Simulation summary

PNO (Cc), +1% biaxial strain in the (001) plane by vdW-DF3-opt2 => strain energy 0.466 meV per atom, average of the two in-plane principal stresses (tension taken as positive) 0.714 GPa
Al5PBi2Sb2 (R3m), +1.6% biaxial strain in the (0001) plane by DFT-LDA => strain energy 4.935 meV per atom, average of the two in-plane principal stresses (tension taken as positive) 1.747 GPa
GeS2 (P42/nmc), +1.2% shear strain between [100] and [001] by DFT-LDA => strain energy 0.105 meV per atom, τ 0.140 GPa
SC16 GaAs (Pa-3), +1% uniaxial strain along [001] by SevenNet-l3i5 (machine-learned potential) => strain energy 0.503 meV per atom, uniaxial stress (tension positive) 0.738 GPa
Cu2CdSiSe4 (Pmn21), +3% uniaxial strain along [010] by DFT (r2SCAN) => strain energy 4.174 meV per atom, uniaxial stress (tension positive) 1.995 GPa
antiperovskite Sr3PbO (Pm-3m), -2% biaxial strain in the (110) plane by PET-OMAD-S (machine-learned potential) => strain energy 7.351 meV per atom, average of the two in-plane principal stresses (tension taken as positive) -2.282 GPa
Mg2CdHgTe4 (P3m1), +2% biaxial strain in the (0001) plane by DFT (r2SCAN) => strain energy 5.914 meV per atom, average of the two in-plane principal stresses (tension taken as positive) 1.342 GPa
Cs2ZrCl6 (P-3m1), +1.5% uniaxial strain along [1-100], other dimensions held by vdW-DF-cx => strain energy 0.344 meV per atom, uniaxial stress (tension positive) 0.450 GPa
montroydite (HgO) (Pnma), +1% biaxial strain in the (001) plane by rVV10 => strain energy 0.870 meV per atom, average of the two in-plane principal stresses (tension taken as positive) 0.818 GPa
InGa3P2As2 (R3m), +2.25% shear strain between [0001] and [1-100] by MACE-MPA-0 (machine-learned potential) => strain energy 1.066 meV per atom, τ 0.641 GPa
YGe3 (Cmcm), +2% uniaxial strain along [010] by CHGNet 0.3.0 (machine-learned potential) => strain energy 0.873 meV per atom, uniaxial stress (tension positive) 0.674 GPa
B2NP (P-4m2), +1.2% biaxial strain in the (110) plane by DFT-LDA => strain energy 4.150 meV per atom, average of the two in-plane principal stresses (tension taken as positive) 6.538 GPa
TiSiO4 (I-4), +2% biaxial strain in the (001) plane by SevenNet-0 (machine-learned potential) => strain energy 4.164 meV per atom, average of the two in-plane principal stresses (tension taken as positive) 1.603 GPa
Cd3GeI8 (R-3m), +1% biaxial strain in the (0001) plane by DFT-LDA => strain energy 1.057 meV per atom, average of the two in-plane principal stresses (tension taken as positive) 0.507 GPa
GaAl4P2As3 (I-4m2), +1.5% uniaxial strain along [110] by PET-OMat-S (machine-learned potential) => strain energy 1.323 meV per atom, uniaxial stress (tension positive) 1.243 GPa
Co4Ga3Ge (P4/mmm), -0.5% uniaxial strain along [110] by hybrid DFT (HSE06) (remark: doubtful) => strain energy 0.203 meV per atom, uniaxial stress (tension positive) -1.036 GPa